Simulation summary

ωB97M-V with measured sublimation enthalpies and rev-vdW-DF2's formation energy of the solid run on the reaction Ru(acac)2(CO)2(g) + 11/6 SiH3Cl(g) → RuSi(s) + 1/6 SiHCl3(g) + 2 CH3CHO(g) + 4/3 CH3CCH(g) + 2/3 SiCl2(g) + 4 CO(g) + 3 H2(g), acac: acetylacetonate (remark: this method missed its lab check) finished: ΔH(298 K) of reaction = 5.23 eV
ωB97M(2) with measured sublimation enthalpies and rev-vdW-DF2's formation energy of the solid run on reaction 3 Al(CH3CH(CH2)CH3)3(g) + Ni(CO)4(g) → NiAl3(s) + 9 CH3C(CH2)CH3(g) + 4 CO(g) + 9/2 H2(g) (remark: the same calculation in ωB97M-V missed its lab check) finished: ΔH(298 K) of reaction = 8.52 eV
ωB97M(2) with measured sublimation enthalpies run on reaction Cu(hfac)(vtms)(g) + 1/2 HCOOH(g) → Cu(s) + Hhfac(g) + vtms(g) + 1/2 CO2(g), Hhfac: hexafluoroacetylacetone (enol), hfac: hexafluoroacetylacetonate, vtms: vinyltrimethylsilane, SiC5H12 (remark: the same calculation in ωB97M-V missed its lab check) finished: ΔH(298 K) of reaction = 0.31 eV
ωB97M-V with measured sublimation enthalpies and rev-vdW-DF2's formation energy of the solid run on the reaction Co(CO)4(g) + 6 SiH2I2(g) → CoSi2(s) + 4 SiHI3(g) + 4 CO(g) + 4 H2(g) (remark: this method missed its lab check) finished: ΔH(298 K) of reaction = -1.63 eV
CCSD(T) with measured sublimation enthalpies and rev-vdW-DF2's formation energy of the solid run on reaction 5 MoCl5(g) + 37 SiHCl3(g) → Mo5Si3(s) + 34 SiCl4(g) + 37/2 H2(g) finished: ΔH(298 K) of reaction = -27.10 eV